When K substituting for La in Mg9LaY2 in R-3m (1 in 4) is calculated with r2SCAN, the electronic DOS in a window of about ±0.4 eV centered on the Fermi energy is 0.791 states/eV per atom.

When the neutral point defect v_N (next to 6 Cr) in Hf4Cr2CN5 in P-3m1, #164 (48 atoms/cell) is calculated with PBEsol, the electronic DOS in a window of about ±0.4 eV centered on the Fermi energy is 0.338 states/eV per atom, the spin polarization near EF is 5.13 % and the maximum site-projected spin moment is 2.062 μB.

When a neutral La vacancy (16-fold site) in La3Pt7Ag2 in C2/m (36-atom cell) is calculated with r2SCAN, the electronic DOS in a window of about ±0.4 eV centered on the Fermi energy is 0.516 states/eV per atom.

When the neutral point defect In_Sn in In9Sn2Bi in P4/mmm, #123 (24 atoms/cell) is calculated with LDA (remark: doubtful: the cells may differ in a second way, such as a distortion that only some of them made, so their differences needn't come from the stated change), the electronic DOS in a window of about ±0.4 eV centered on the Fermi energy is 0.492 states/eV per atom.

When the neutral point defect N_i in Ti3VC2 in P6_3/mmc, #194 (48 atoms/cell) is calculated with r2SCAN (remark: doubtful: the cells may differ in a second way, such as a distortion that only some of them made, so their differences needn't come from the stated change), the electronic DOS in a window of about ±0.4 eV centered on the Fermi energy is 0.610 states/eV per atom.

We ran r2SCAN+D4 on the neutral point defect Ga_i in Ga6Al2N5P3 in Cm, #8 (32 atoms/cell) and found that its electronic DOS in a window of about ±0.4 eV centered on the Fermi energy is 0.125 states/eV per atom.

When the point defect Ge_Al in full-Heusler Co2FeAl (1 in every 8 substituted) is calculated with r2SCAN+rVV10 (remark: doubtful), the electronic DOS in a window of about ±0.4 eV centered on the Fermi energy is 0.290 states/eV per atom and the spin polarization near EF is 23.59 %.

We ran r2SCAN+D3(BJ)+SOC on a neutral La vacancy in SrLaAuGe in F-43m (32-atom cell) and found that its electronic DOS in a window of about ±0.4 eV centered on the Fermi energy is 0.436 states/eV per atom.

We ran r2SCAN on the neutral point defect C_i in Ca2Pd3Au in R-3m, #166 (24 atoms/cell) and found that its electronic DOS in a window of about ±0.4 eV centered on the Fermi energy is 0.358 states/eV per atom.

When TiHfCN in P4mm, #99 is calculated with HSE06, the electronic DOS in a window of about ±0.4 eV centered on the Fermi energy is 0.221 states/eV per atom.

When Bi substituting for Cu (site 1 of 3) in Cu2C3S3 in P-1 (25% Bi) is calculated with revTPSS, the electronic DOS in a window of about ±0.4 eV centered on the Fermi energy is 0.245 states/eV per atom.

When the point defect Sn_Si (site 3 of 3) in Y2Ir3PtSi4 in C222, #21 (1 in every 12 substituted) is calculated with PBEsol, the electronic DOS in a window of about ±0.4 eV centered on the Fermi energy is 0.461 states/eV per atom.

When IrCu2Al3 in P4/mmm, #123 is calculated with rVV10, the electronic DOS in a window of about ±0.4 eV centered on the Fermi energy is 0.321 states/eV per atom.

When the point defect Gd_Ru in CsCl-type ruthenium monoaluminide (doped with 6.25% gadolinium) is calculated with r2SCAN, the electronic DOS in a window of about ±0.4 eV centered on the Fermi energy is 0.687 states/eV per atom, the spin polarization near EF is -0.15 %, the net spin magnetization integrated over the cell is 6.984 μB and the maximum site-projected spin moment is 6.836 μB.

When Rh substituting for Si in Mn3Si in Fm-3m (1 in 8) is calculated with PBEsol (remark: doubtful), the electronic DOS in a window of about ±0.4 eV centered on the Fermi energy is 1.038 states/eV per atom, the spin polarization near EF is 51.74 %, the net spin magnetization integrated over the cell is 8.192 μB and the maximum site-projected spin moment is 2.097 μB.

We ran TASK on NbW4S8Se2 in Cm, #8 and found that its electronic DOS in a window of about ±0.4 eV centered on the Fermi energy is 0.224 states/eV per atom.

We ran r2SCAN+rVV10 on the point defect Al_Co in CaCoGa4 in P2_1/m, #11 (1 in every 4 substituted) and found that its electronic DOS in a window of about ±0.4 eV centered on the Fermi energy is 0.388 states/eV per atom.

We ran v2-sregTM on Te substituting for Mo in VMoO5 in P4/n (1 in 4) and found that its electronic DOS in a window of about ±0.4 eV centered on the Fermi energy is 0.152 states/eV per atom, its spin polarization near EF is 68.56 %, its net spin magnetization integrated over the cell is 1.998 μB and its maximum site-projected spin moment is 0.459 μB.

We ran optB88-vdW on In substituting for Bi in YAuBi2 in P4/mmm (1 in 16) and found that its electronic DOS in a window of about ±0.4 eV centered on the Fermi energy is 0.456 states/eV per atom.

When the neutral point defect Al_Sn in YAlSn2 in P4/mmm, #123 (32 atoms/cell) is calculated with AM05, the electronic DOS in a window of about ±0.4 eV centered on the Fermi energy is 0.478 states/eV per atom.

When a neutral N vacancy (next to 3 Hf, 1 N and 3 V) in HfNb2VN4 in P3m1 (32-atom cell) is calculated with HSE06, the electronic DOS in a window of about ±0.4 eV centered on the Fermi energy is 0.251 states/eV per atom.

When the point defect Br_Te in Hf2Te3 in R-3, #148 (1 in every 18 substituted) is calculated with PBEsol, the electronic DOS in a window of about ±0.4 eV centered on the Fermi energy is 0.472 states/eV per atom.

When a neutral C vacancy (site 3 of 6) in ZrTaC2 in P3m1 (36-atom cell) is calculated with HSE06, the electronic DOS in a window of about ±0.4 eV centered on the Fermi energy is 0.196 states/eV per atom.

When the point defect P_N in Ti3CAsN in P-3m1, #164 (1 in every 8 substituted) is calculated with HSE06, the electronic DOS in a window of about ±0.4 eV centered on the Fermi energy is 0.279 states/eV per atom.

We ran MVS on ZrCu3 in C2/m, #12 and found that its electronic DOS in a window of about ±0.4 eV centered on the Fermi energy is 0.838 states/eV per atom.

We ran r2SCAN on the point defect As_P (next to 3 Ir and 6 Mg) in MgIrP in P-62m, #189 (doped with 11.1% arsenic) and found that its electronic DOS in a window of about ±0.4 eV centered on the Fermi energy is 0.229 states/eV per atom.

We ran HSE06 on the neutral point defect v_Mo (site 1 of 4) in TaMo15 in Pm-3m, #221 (32 atoms/cell) and found that its electronic DOS in a window of about ±0.4 eV centered on the Fermi energy is 0.486 states/eV per atom.

When the point defect Cd_Pd in ScPd2Cu in P4/mmm, #123 (1 in every 16 substituted) is calculated with r2SCAN+D3(BJ)-ATM, the electronic DOS in a window of about ±0.4 eV centered on the Fermi energy is 0.469 states/eV per atom.

We ran r2SCAN on Ti2Nb3Ta2C7 in Cm, #8 and found that its electronic DOS in a window of about ±0.4 eV centered on the Fermi energy is 0.319 states/eV per atom.

When the neutral point defect v_Ca (site 1 of 2) in Ca8As5S in I-4, #82 (28 atoms/cell) is calculated with r2SCAN, the electronic DOS in a window of about ±0.4 eV centered on the Fermi energy is 0.011 states/eV per atom.

When the point defect Cu_Fe in Ba3Fe2InO9 in P-3m1, #164 (1 in every 4 substituted) is calculated with HISS, the electronic DOS in a window of about ±0.4 eV centered on the Fermi energy is 0.117 states/eV per atom, the spin polarization near EF is 33.45 %, the net spin magnetization integrated over the cell is 11 μB and the maximum site-projected spin moment is 3.290 μB.

We ran r2SCAN on La5CoIn in P4/mmm, #123 and found that its electronic DOS in a window of about ±0.4 eV centered on the Fermi energy is 1.081 states/eV per atom.